MnCoP [Pnma] by MACE-MPA-0 (machine-learned potential) => E_f -0.7 eV/atom
ScIn3O6 [R3] by WC => E_f -2.1 eV/atom
MoCrAl [I4mm] by MACE-MPA-0 (machine-learned potential) => E_f -0.1 eV/atom
rhombohedral diantimony triselenide [R-3m], atomically thin sheet, 1 layer thick by LDA (remark: doubtful: it includes the strain energy of another functional's geometry) => E_f -0.2 eV/atom
Sc2GeSiO7 [Cm] by r²SCAN => E_f -3.1 eV/atom
Ni4HfZrSi4 [Cmmm] by SCAN (remark: doubtful: it includes the strain energy of another functional's geometry) => E_f -0.8 eV/atom
MoSn2 [P6_222] by GGA-PBEsol => E_f 0.1 eV/atom
Zn5S4Se [Imm2] by LDA (remark: doubtful: it includes the strain energy of another functional's geometry) => E_f -0.9 eV/atom
Ta4WC5 [I4/m] by GGA-PBE => E_f -0.5 eV/atom
Zn2SSe [Cm] by LDA (remark: doubtful: it includes the strain energy of another functional's geometry) => E_f -0.7 eV/atom
Bi4SeS5 [Pm], atomically thin sheet, 1 layer thick by PET-OMAD-S+D3(BJ) (machine-learned potential) => E_f -0.4 eV/atom
RuIr3O8 [Cmmm] by r²SCAN (remark: doubtful: it includes the strain energy of another functional's geometry) => E_f -1.0 eV/atom